Computed values

## CaCu5-type LaNi5, P = 8 GPa
GGA-PBEsol results
dilatation ΔV/V: -4.531 %